Calculated properties

- the reaction H2O2* → OOH* + H* on Mo(110) precovered with 12.5 CO per nm², 1.12 nm² cell: optB88-vdW//rev-vdW-DF2 (remark: the same calculation in rev-vdW-DF2 missed its lab check on clean surfaces' barriers; the barrier may be far too high, as the path may not begin at the reactant's lowest pose; any barrier to entering the layer is left out; only an estimate, as no saddle converged; a reactant or product has no intact minimum) energy of the activated complex relative to the reactant in the gas phase 0.22 eV
- bare wurtzite ZnO(10-10), ordered monolayer of the carboxylic acid C12H22O2 (R-COOH → RCOO* + H*, R = undec-10-enyl, H* on a surface anion): optB88-vdW on rev-vdW-DF2 geometries (remark: this kind of calculation missed its lab check) molecular areal density of lowest energy per molecule (candidates 2.98, 3.98 and 4.47) 2.98 molecules/nm²
- bare Rh(111), W atom (in Cl2OW; bonded to O and 2 Cl, and to 2 Rh of the surface) of reacted WOCl4 (split into Cl2OW (on Rh) and 2 × Cl (on Rh)), coverage 1.01 per nm²: r²SCAN ΔSCF on r²SCAN+rVV10 geometries (remark: its lab check passed, but had no case like this; its calibration, in a metal, may not carry over; other products may be lower; less sure for a transition metal in a compound) W 4f7/2 binding energy (referenced to the Fermi level, calibrated to one measured line) 32.87 eV
- Zn_Al defect near the interface between amorphous Al2O3 and the amorphous InGa3Zn2O8 beneath it, distance to interface 2 = 0.2 Å, in a-Al2O3, O coordination number 4: TASK (remark: one site in one model; the glass itself may hold the carrier; involves a charge at which the stack's own anions bond to each other; the same calculation in HSE06 missed its lab check) (+1/-1) charge transition level above the VBM of amorphous InGa3Zn2O8 0.32 eV
- F solute at the fcc Cu Σ7 (321)[-111] STGB, number of solute atoms per unit GB area = 1.05 nm⁻²: DFT-r2SCAN (remark: this method missed its lab check) solute segregation energy from its most stable site in bulk Cu to the most favourable segregation site (negative for exothermic segregation) -1.05 eV
- amorphous In-Ga-Zn oxide (In:Ga:Zn = 2:1:3), O atom (bonded to 1 In, 1 Ga and 3 Zn at 1.90 to 2.50 Å), defect-free, quenched sample 4: DFT-r2SCAN (remark: such values missed their lab check; a learned potential made the glass) C_Q(¹⁷O) 3.43 MHz, asymmetry parameter of the nuclear quadrupole interaction 0.47
- Mo3Si (Pm-3n, #223), migration of the platinum interstitial: DFT-r2SCAN Bader charge on Pt at the saddle point -1.68 e, transition-state platinum magnetic moment 0 Bohr magnetons, relaxation volume at the saddle point 27.3 Å3, minimum Pt-Si distance at the transition state 2.08 Å, minimum Pt-Mo distance at the transition state 2.40 Å
- Si2N2O (Cmc21), Pt migration by the interstitial mechanism, path: the lowest for long-range travel along one line, charge 0: DFT-PBEsol (remark: a rival form or path lies close; not checked against measurements) pressure derivative of the migration barrier, dE_m/dP 1.9 Å3, slope of migration energy vs. tensile biaxial strain in the (001) plane -32 meV/%, slope of the hopping barrier versus tensile strain for uniaxial loading along [100] 11 meV/%
- amorphous SiO2 after drying, with 1.4 free OH/nm² and exposed, strained Si centers, C atom (in C8H11O2Si; bonded to H and 2 C; one of 5 alike) of reacted SiPh(OMe)3 (split into C8H11O2Si (on O) and CH3O (on Si)), areal coverage of 0.69 per square nanometer: HSE06 ΔSCF on r²SCAN+rVV10 geometries (remark: not checked against measurements; one small patch, and a learned potential made the glass; the surface is metastable, as it has a lower form; other products may be lower) core-level C 1s binding-energy shift (relative to C bonded to H and 2 C in gaseous SiPh(OMe)3, a mean over 5 such atoms) -0.61 eV
- ligand-exchange pathway from In(C2H5)Cl2 + Zn(C2H5)2 to In(C2H5)2Cl + Zn(C2H5)Cl in the gas phase: PBE0-D3(BJ)//ωB97X-D3(BJ) (remark: not checked against measurements) heat of reaction ΔH at 298 K -35.1 kJ mol⁻¹
- surface reaction SiHCl3* → SiCl3* + H* over MnP-structured RhSi(011), Si-terminated, axes b < a < c, with a preadsorbed Rh density of 20.2 per nm², supercell area of 1.58 nm²: harmonic transition-state theory on rev-vdW-DF2 (remark: this method missed its lab check on clean surfaces' barriers; an adsorbed state may be short-lived; it may split as it lands; the path may rise further; only an estimate, as no saddle converged; may be too fast, as any rise to the separated fragments isn't counted; further bonds break past the saddle) log10 of the rate constant of the forward reaction in s⁻¹ at 200 °C 10.6, log10 of the rate constant of the forward reaction in s⁻¹ at 300 °C 10.9, log10 of the rate constant of the forward reaction in s⁻¹ at 400 °C 11.2
- carbon-depositing step CCCH2CC(O)O* → CCH2CC(O)O* + C* on the (100) face of iridium: optB88-vdW//rev-vdW-DF2 (remark: not checked against measurements) ΔrE for separately adsorbed species -0.55 eV
- CH3 adsorbed on Ru(0001) precovered with 1.9 (MeCp) per nm², 1.59 nm² cell: r²SCAN+rVV10//rev-vdW-DF2 (remark: the same calculation in rev-vdW-DF2 missed its lab check on clean surfaces; the clean surface's cell may differ in width) adsorption energy difference from the bare surface (positive if weaker) 0.21 eV
- Pt diffusion along the coincidence interface of Cu(111) with Ti-terminated TiN(111), matched at 4:3 surface cells, rotated by 30°, TiN strained by -2.4% and -2.4%: DFT-PBEsol (remark: the same calculation in r2SCAN missed its lab check; an idealized interface) E(substitutional Pt) − E(most stable Pt state there) 0.00 eV, ΔE(Pt_Cu–V_Cu) vs. the lowest-energy Pt configuration there 0.93 eV
- F/Si(100)-(2×1) with F-Si-Si-F dimers, etch step Cl2(g) → Cl (on a further Si and a further Si) + Cl (on the site's own Si), with the surface's Si-Si parted (the first reaction of Cl2 near the Si-Si back bond of (*Si)2SiF2; once the site has reacted with 1 F2), cell area 1.18 nm²: transition-state theory on RPBE//r²SCAN+rVV10 (remark: r2SCAN+rVV10 missed its lab check on barriers; a lower path may exist; another bond may react more easily) log10 of the reaction rate per free site in s⁻¹ from the gas phase at 1 Torr and 25 °C -14.2, log10 of the reaction rate per free site in s⁻¹ from the gas phase at 1 Torr and 250 °C -7.2, log10 of the reaction rate per free site in s⁻¹ from the gas phase at 1 Torr and 600 °C -3.3
- rutile GeO2 (P42/mnm), Al on Ge's site next to N on O's site, charge +1, spin 1/2, about C1 symmetry: PBEsol on HSE06 geometries (remark: this charge is never the stable one) net unpaired spin on all aluminum atoms combined 0.00 electrons, net unpaired spin on all germanium atoms combined 0.01 electrons, net unpaired spin on all nitrogen atoms combined 0.69 electrons, net unpaired spin on all oxygen atoms combined 0.30 electrons
- an O vacancy near the interface of Al2O3/SiO2 on Si(001), 1.4 Å into the amorphous SiO2 from interface 4, the lower (001) face of Si against SiO2, at a site bonded to 2 Si: DFT-HSE06 (remark: one site in one model; one charge is only metastable; includes a wider rearrangement of the stack; this method missed its lab check; includes rebonding) ΔQ between the relaxed geometries of charge states +2 and 0 25.4 amu^½ Å
- amorphous mixed oxide of indium, gallium and zinc in the atomic proportions 1:2:1, Ga atom (bonded to 4 O at 1.82 to 1.88 Å), undefected host, quenched structure no. 5: HSE06 on r²SCAN geometries (remark: such values missed their lab check; a learned potential made the glass) C_Q(⁷¹Ga) 16.8 MHz
- α-Ga2O3 (R-3c) with Ta on 3.12% of the Ga sites (1.3×10²¹ cm⁻³), periodic array of neutral dopants, at the undoped r2SCAN lattice, site symmetry 1, no spin-orbit coupling: TASK on r²SCAN geometries (remark: the same calculation in HSE06 missed its lab check; another form is close in energy, and other methods may prefer it; dopant states pin the Fermi level, so the carrier count is an estimate) rigid-band electron optical effective mass of the undoped host at equal carrier density 0.400 m_e, unscreened plasma energy of the undoped host in the rigid-band approximation at the same electron concentration 1.62 eV
- C (Fd-3m), vacancy of C next to interstitial H, charge -2, Cs symmetry, local vibrational mode: the highest of 2, mainly a stretch of C-H: DFT-r2SCAN (remark: may depend on the cell's size and k-points; rough, as the stretch pulls hard on its neighbours) deuterium isotopic shift Δν in the harmonic approximation (D substituted for the defect H) -730.2 cm^-1, ratio of harmonic wavenumbers before and after replacing the H atom in the defect with deuterium 1.356, harmonic wavenumber shift on replacing ¹²C with ¹³C at a neighboring site 1.10 Å from the defect H atom -8.3 cm^-1
- sulfur adatom on platinum (100): r²SCAN+rVV10 (remark: not checked against measurements) adsorption energy referenced to the isolated gas-phase atom (negative if bound) -5.980 eV
- amorphous mixed oxide of indium, gallium and zinc in the atomic proportions 1:3:6, O atom (bonded to 1 In, 1 Ga and 1 Zn; 2.54 Å from the defect) at interstitial H (charge -1; as H on metal; nearest metals Zn at 1.6 Å, In at 2.2 Å, Zn at 2.6 Å, Ga at 2.7 Å and Ga at 3.1 Å): LAK on r²SCAN geometries (remark: such values missed their lab check; a learned potential made the glass; usually not the lowest form at this charge; includes a lasting rearrangement of the glass) C_Q(¹⁷O) 5.11 MHz
- HfO2 (Pca21), Lu on Hf's site, charge +1, spin 1, about C1 symmetry, nucleus: O with 2 Hf at 2.02 to 2.13 Å and 1 Lu at 2.39 Å, 2.96 Å from the atom with the most spin: r²SCAN on HSE06 geometries (remark: a lower, rearranged state exists; the electron may be partly the host's own; in a test radical the isotropic part was over 25% off the all-electron value) Fermi contact hyperfine coupling a_iso of ¹⁷O -28.7 MHz, axial component of the ¹⁷O hyperfine tensor, (A∥ − A_iso)/2 -30.2 MHz
- NiSi2 (Fm-3m), added Al atom, having taken the site of one Si, which it pushed off: DFT-PBEsol (remark: not checked against measurements; a lower pair with a displaced host atom isn't counted; the real crystal may never be dilute in its defects) relative formation energy of Al (most stable site = 0) under extreme Ni-rich conditions, at which a native defect forms at no energy cost 4.04 eV, relative formation energy of Al (most stable site = 0) under extreme Si-rich conditions, at which a native defect forms at no energy cost 3.33 eV, ΔEf relative to the most stable Al site (midpoint chemical potentials) 3.68 eV
- interstitial Rh in a-SiOₓ with stoichiometry parameter x = 1.75, charge: +1, configurational average over supercells: DD-PBE0 on r²SCAN geometries (remark: not checked against measurements; the glass is a bond-switching model; an electronic state is unsure) ΔE‡ for 10 Å migration from the lowest-energy site 2.72 eV
- C dangling bond (backed by three C, a C on a Si site of the top layer) with Sb in place of the C near the interface of SiO2 on the polar faces of 4H-SiC (model 4), 1.1 Å into the 4H-SiC from its (0001) silicon-face interface with SiO2 (interface 1): HISS (remark: one site in one model; not checked against measurements) passivation reaction energy (negative if exothermic) exchanging atoms with rhombohedral Sb and graphite (Fermi level at mid-gap of 4H-SiC) -2.23 eV
- amorphous indium tungsten oxide (In:W = 14:1 in atomic ratio) with interstitial hydrogen, mean over samples: HSE06 (relaxed in HSE06) (remark: a learned potential made the glass; not checked against measurements; the RPA puts such levels lower in energy; single trapped electrons weren't searched, and may be lower in hybrids; some of its traps are shallow in r2SCAN, and may ionise in a larger cell) defect level +1/-1 below EC (positive = below the CBM), with each charge state at its minimum-energy site -0.80 eV
- amorphous In2O3, In atom (bonded to 6 O at 2.09 to 2.34 Å), defect-free, quenched sample 7: DFT-r2SCAN (remark: such values missed their lab check, which had only other elements; a learned potential made the glass) ¹¹⁵In quadrupole coupling C_Q (eQV_zz/h) -282 MHz, asymmetry parameter of the nuclear quadrupole interaction 0.33
- BiSbTe3 (P2/m), La on Sb's site, an ordered alloy, with the pure elements as reservoirs: DFT-HSE06 (remark: an unsure finite-size correction; a hybrid suits this metal reservoir poorly; not checked against measurements) defect formation energy E^f for a mid-gap Fermi level -3.82 eV, lowest-formation-energy charge state at midgap 0.00 e, energy of formation for net charge 0 with the electron chemical potential at the VBM -3.82 eV
- thermal ALD of Mo2N on Mo/N-terminated β-Mo2N(001) from Mo(N(CH3)2)4, then NH3, then H2, doses: 10 Pa for 2 s then 100 Pa for 10 s then 100 Pa for 10 s, with 5 s purges: a mean-field microkinetic model on optB88-vdW//rev-vdW-DF2 (worse than guessing on published processes) (remark: this model missed its lab check; the model lacks some of a nitride's states, so a lack of growth may be false; the model has no sink for the precursor's carbon, so any that stays limits growth; saturation is unsure, as dense layers rebuild the surface; self-limited growth, off the film's composition, with solid C favoured) net Mo deposition per ALD cycle at 200 °C 0.31 atoms/nm², net N deposition per ALD cycle at 200 °C 0.31 atoms/nm², net Mo deposition per ALD cycle at 300 °C 0.25 atoms/nm², net N deposition per ALD cycle at 300 °C 0.25 atoms/nm², net Mo deposition per ALD cycle at 400 °C 0.18 atoms/nm², net N deposition per ALD cycle at 400 °C 0.18 atoms/nm²
- non-crystalline In-Zn oxide of metal composition In:Zn = 5:1, In atom (bonded to 6 O; 2.18 Å from the defect) at an O vacancy (charge +2; the missing O was bonded to 4 In; nearest metals In at 2.2 Å, In at 2.2 Å, In at 2.4 Å, In at 2.4 Å and In at 3.0 Å): HSE06 on r²SCAN geometries (remark: such values missed their lab check, which had only other elements; a learned potential made the glass) ¹¹⁵In quadrupole coupling C_Q (eQV_zz/h) -163 MHz
- F/NH-terminated β-Si3N4(0001) (6.0 F/nm², 6.0 NH/nm²), ligand transfer F* + AlCl3 → Cl* + AlFCl2, which hands Cl to a top Si atom (originally bonded to 3 N and 1 F), 1.50 nm² supercell: ωB97M-V//r²SCAN+rVV10 (remark: r2SCAN+rVV10 missed its lab check on barriers; a higher saddle may lie on the way; the saddle covers only part of the step; the saddle may be that of another motion) ΔE‡ relative to the adsorbed state 0.97 eV, relative energy of the transition state, with the separated reactants as zero -0.09 eV, reverse activation barrier relative to the adsorbed products 0.65 eV, Ea,overall (largest rise from any state to a later one, incl. desorption) 1.44 eV